Computed values

Compound, Case, Method, Remark, Result
vapor-phase ligand metathesis of Pt(CH3)F5 with Al(CH3)3 giving Pt(CH3)2F4 and Al(CH3)2F, -, r2SCAN-D4//ωB97X-D3(BJ), "not checked against measurements; a species has a lower, rearranged form; a lower saddle may exist; strong spin-orbit coupling is left out; a species is a high-lying triplet, not what would really form", "activation enthalpy at 298 K (from separated reactants, triplet path) -276.9 kJ/mol"
reaction of NiCl2 with HBr to form NiBrCl and HCl in the gas phase, -, ωB97M-V//ωB97X-D3(BJ), this method missed its lab check on activation energies; the saddle lies below the separated products, "activation enthalpy at 298 K (from separated reactants, triplet path) -23.2 kJ/mol"
the gas-phase addition MoOCl3 + N2H4 → Mo(NH2NH)(OH)Cl3, -, CCSD(T)//ωB97X-D3(BJ), "not checked against measurements; its basis overbinds saddles with such heavy atoms, so the barrier is probably too low", "activation enthalpy at 298 K (from separated reactants, doublet path) 43.5 kJ/mol"
gas-phase protolysis Ti(CH3)2Cp2 + CH3OH → Ti(CH3O)(CH3)2Cp + CpH, -, PW6B95-D3(BJ)//ωB97X-D3(BJ), "the same calculation in ωB97M-V missed its lab check on activation energies; part of the path wasn't followed, so the barrier may be higher", "activation enthalpy at 298 K (from separated reactants, singlet path) 88.2 kJ/mol"
the gas-phase silylation VCl4 + Si2Cl6 → V(SiCl3)Cl3 + SiCl4, -, PBE0-D3(BJ)//ωB97X-D3(BJ), not checked against measurements, "activation enthalpy at 298 K (from separated reactants, doublet path) 205.9 kJ/mol"
gas-phase reaction Al(CH3CH(CH3)O)(CH3)2 + PH3 → Al(CH3CH(CH3)O)(CH3)(PH2) + CH4, -, PBE0-D3(BJ)//ωB97X-D3(BJ), the same calculation in ωB97M-V missed its lab check on activation energies, "activation enthalpy at 298 K (from separated reactants, singlet path) 77.9 kJ/mol"
gas-phase protolysis of the titanium complex Ti(CH3CH(CH3)O)4 by HCl to give Ti(CH3CH(CH3)O)3Cl + CH3CH(CH3)OH, -, PBE0-D3(BJ)//ωB97X-D3(BJ), the same calculation in ωB97M-V missed its lab check on activation energies; the saddle lies below the separated products, "activation enthalpy at 298 K (from separated reactants, singlet path) -39.0 kJ/mol"
the gas-phase protolysis Ni(CH2CHCH2)Cp + CH3C(O)OH → Ni(CH3C(O)O)Cp + CH3CHCH2, -, ωB97M-V//ωB97X-D3(BJ), "this method missed its lab check on activation energies; spin-contaminated; part of the path wasn't followed, so the barrier may be higher", "activation enthalpy at 298 K (from separated reactants, singlet path) 70.4 kJ/mol"
gas-phase ligand exchange Sn(N(CH3)2)4 + Zn(C2H5)2 → Sn(N(CH3)2)3(C2H5) + Zn(N(CH3)2)(C2H5), -, ωB97M-V//ωB97X-D3(BJ), not checked against measurements, "activation enthalpy at 298 K (from separated reactants, singlet path) -15.8 kJ/mol"
the gas-phase abstraction Ru(CH2CHCH2)2(cod) + CH3 → Ru(cyclo[CH2CH2CHCHCH2CHCHCH])(CH2CHCH2)2 + CH4, "cod: 1,5-cyclooctadiene", ωB97M-V//ωB97X-D3(BJ), this method missed its lab check on activation energies, "activation enthalpy at 298 K (from separated reactants, doublet path) 34.8 kJ/mol"
the gas-phase addition MoOCl4 + SiH3N(CH3)2 → Mo(N(CH3)2)(SiH3O)Cl4, -, PW6B95-D3(BJ)//ωB97X-D3(BJ), not checked against measurements, "activation enthalpy at 298 K (from separated reactants, singlet path) 56.6 kJ/mol"
protonolysis reaction AlCl3 + CH3C(O)OH → Al(CH3C(O)O)Cl2 + HCl in the gas phase, -, ωB97M-V//ωB97X-D3(BJ), this method missed its lab check on activation energies, "activation enthalpy at 298 K (from separated reactants, singlet path) -38.9 kJ/mol"
the gas-phase ligand exchange SiH2(CH3)2 + AlH3 → SiH3CH3 + AlH2(CH3), -, r2SCAN-D4//ωB97X-D3(BJ), not checked against measurements, "activation enthalpy at 298 K (from separated reactants, singlet path) 65.7 kJ/mol"
reaction of SiF4 with H2O2 to form SiF3OOH and HF in the gas phase, -, ωB97M-V//ωB97X-D3(BJ), this method missed its lab check on activation energies, "activation enthalpy at 298 K (from separated reactants, singlet path) 110.2 kJ/mol"
the gas-phase oxidative addition Ir(EtCp)(CO) + SiH4 → IrH(EtCp)(SiH3)(CO), -, ωB97M-V//ωB97X-D3(BJ), this method missed its lab check on activation energies; strong spin-orbit coupling is left out, "activation enthalpy at 298 K (from separated reactants, triplet path) 6.9 kJ/mol"
the gas-phase protolysis SiCl(CH3)(NH2)2 + NH3 → SiCl(NH2)3 + CH4, -, CCSD(T)//ωB97X-D3(BJ), the same calculation in ωB97M-V missed its lab check on activation energies, "activation enthalpy at 298 K (from separated reactants, singlet path) 161.7 kJ/mol"
reaction of RhCl3 with PH3 to form Rh(PH2)Cl2 and HCl in the gas phase, -, ωB97M-V//ωB97X-D3(BJ), this method missed its lab check on activation energies; a ground state's spin is unsure, "activation enthalpy at 298 K (from separated reactants, triplet path) -53.6 kJ/mol"
reaction of BBr(OCH3)2 with CH3OH to form B(OCH3)3 and HBr in the gas phase, -, r2SCAN-D4//ωB97X-D3(BJ), the same calculation in ωB97M-V missed its lab check on activation energies, "activation enthalpy at 298 K (from separated reactants, singlet path) -4.2 kJ/mol"
the gas-phase protolysis GeCl4 + H2O2 → GeCl3OOH + HCl, -, r2SCAN-D4//ωB97X-D3(BJ), the same calculation in ωB97M-V missed its lab check on activation energies, "activation enthalpy at 298 K (from separated reactants, singlet path) 72.3 kJ/mol"
gas-phase oxidative addition Ru(Me-amd)2(CO) + CH3OH → RuH(Me-amd)2(CH3O)(CO), "Me-amd: N,N'-dimethylacetamidinate", PW6B95-D3(BJ)//ωB97X-D3(BJ), "the same calculation in ωB97M-V missed its lab check on activation energies; part of the path wasn't followed, so the barrier may be higher", "activation enthalpy at 298 K (from separated reactants, singlet path) 78.3 kJ/mol"
gas-phase abstraction from WF6 by GeH3 to form WF5 and GeH3F, -, r2SCAN-D4//ωB97X-D3(BJ), the same calculation in ωB97M-V missed its lab check on activation energies; the saddle lies below the separated products; strong spin-orbit coupling is left out, "activation enthalpy at 298 K (from separated reactants, doublet path) -6.7 kJ/mol"
the gas-phase ligand exchange SnCl4 + GeH4 → SnHCl3 + GeH3Cl, -, CCSD(T)//ωB97X-D3(BJ), "not checked against measurements; its basis overbinds saddles with such heavy atoms, so the barrier is probably too low", "activation enthalpy at 298 K (from separated reactants, singlet path) 149.8 kJ/mol"
gas-phase protolysis WH2Cp2 + CH3C(O)OH → WH2(CH3C(O)O)Cp + CpH, -, r2SCAN-D4//ωB97X-D3(BJ), the same calculation in ωB97M-V missed its lab check on activation energies, "activation enthalpy at 298 K (from separated reactants, singlet path) 126.1 kJ/mol"
reaction of BBr2I with HI to form BBrI2 and HBr in the gas phase, -, CCSD(T)//ωB97X-D3(BJ), "the same calculation in ωB97M-V missed its lab check on activation energies; its basis overbinds saddles with such heavy atoms, so the barrier is probably too low", "activation enthalpy at 298 K (from separated reactants, singlet path) 85.9 kJ/mol"